Calculated properties

The (010) surface of TiSi in Cmmm (4.1 Å film) was studied in LDA (VWN) (remark: doubtful: it includes the strain energy of another functional's geometry), where its surface energy equals 1.38 J/m2.
Within rSCAN, corundum-type In$_2$S$_3$ is found to have a computed band gap of 1.13 eV. As measured, In2S3 (β, I41/amd) has a band gap of 2.0 eV.
InSi$_2$NbO$_8$ in I$\bar{4}$m2 was studied in SevenNet-l3i5+D3(BJ) (machine-learned potential), where its volume equals 10.8 Å³/atom.
Within r2SCAN meta-GGA, neutral $\mathrm{Ca_{Fe}}$ in CaFeP$_2$O$_7$ in P$\bar{1}$ (supercell size: 44 atoms) is found to have a computed gap between filled and empty levels of 0.951 eV.
Neutral $\mathrm{V_{Si}}$ (site 4 of 8) in HfTi$_2$TaSi$_8$ in Pm (supercell size: 24 atoms) was studied in DFT (PBEsol), where its density of states within about 0.4 eV of the Fermi level equals 0.301 states/eV per atom.
Hf$_8$C$_5$ in R$\bar{3}$m was studied in r2SCAN meta-GGA, where its lattice constant a equals 6.543 Å and its lattice constant c equals 15.96 Å.
$\mathrm{Zn_{Li}}$ in LiAlPI in R3m (25% Zn-doped) was studied in DFT-LDA, where its lattice constant a equals 4.181 Å, its lattice constant c equals 19.83 Å, its mean distance from the doped site to its 3 nearest neighbours equals 2.335 Å and its change in volume per atom equals 1.346 %.
Within DFT (PBEsol), Al$_4$As$_3$P in P$\bar{4}$3m is found to have a density of 3.393 g/cm³, a mean distance to the nearest neighbour of 2.414 Å, a lattice constant a of 5.625 Å, a mean distance from As to its 4 nearest neighbours of 2.451 Å and a mean distance from P to its 4 nearest neighbours of 2.392 Å.
Within DFT (PBE), a neutral Cu interstitial in NbWSe4 in P-6m2 (under -2.4% of biaxial strain in the (0001) plane, 24-atom cell) (remark: doubtful) is found to have a density of states within about 0.4 eV of the Fermi level of 0.317 states/eV per atom.
The (100) surface of Ni$_2$GeSi in P2$_1$ (18.2 Å thin film) was studied in DFT-LDA, where its work function equals 4.82 eV.
CuNi11Al4 in Pm-3m was studied in r2SCAN meta-GGA, where its volume equals 11.1 Å³/atom.
LaY in R3m was studied in DFT (PBE), where its volume equals 34.8 Å³/atom.
Within PBE0@PBE, the (110) surface of B1 PbTe (11.6 Å thin film) is found to have a computed smallest direct gap of 1.458 eV. When bulk PbTe (rocksalt, Fm-3m) is measured, the smallest direct gap is 0.32 eV (300 K).
An atomically thin sheet of r-BN (2-layer-thick film) was studied in rev-vdW-DF2 (remark: doubtful), where its electron affinity equals 1.44 eV. Experiment gives BN (cubic, F-43m) an electron affinity of -0.3 eV.
Within DFT (PBE), the (111) surface of Ca$_2$OsH$_6$ in Fm$\bar{3}$m (12.4 Å thin film) is found to have an ionization potential of 3.80 eV.
Within r2SCAN+D4, the (110) surface of zinc-blende BP (9.6 Å thin film) is found to have a computed band gap of 0.73 eV. Experiment gives bulk BP (zinc blende, F-43m) a band gap of 2.0 eV.
Within DFT (PBE), $\mathrm{Cd_{In}}$ (site 1 of 2) in MgIn$_3$ in I4/mmm (on 1 of 27 sublattice sites) is found to have a density of states within about 0.4 eV of the Fermi level of 0.454 states/eV per atom.
BaSr$_3$Sn$_4$O$_8$ in P1 was studied in SevenNet-l3i5+D3(BJ) (machine-learned potential), where its volume equals 17.9 Å³/atom.
An atomically thin sheet of As$_4$S$_3$Se$_3$ in Cm (1 monolayer) was studied in PBE+D3(BJ), where its formation energy equals -0.07 eV/atom.
SiO$_2$ in I$\bar{4}$ was studied in DFT (PBE), where its computed band gap equals 5.64 eV. In the lab, SiO2 (phase not stated) shows a band gap of 9.0 eV (indirect).
The (001) surface of Sc$_2$AlN$_3$ in Immm (9.2 Å thin film) was studied in LAK, where its computed smallest direct gap equals 1.217 eV.
Within DFT (PBEsol), the (010) surface of In$_3$PAsSb in Imm2 (4.4 Å thin film) is found to have a mean distance to the nearest neighbour of 2.579 Å, a distance between the film's outermost nuclei of 4.165 Å and a shortest distance between two atoms of 2.474 Å.
Si substituting for Al in Al4Sb3As in P-43m (1 in 16) was studied in DFT (PBEsol), where its substitution energy equals 1.44 eV.
The (11$\bar{2}$0) surface of BaAgAs in P6$_3$/mmc (6.8 Å thin film) was studied in r2SCAN meta-GGA, where its ionization potential equals 3.66 eV.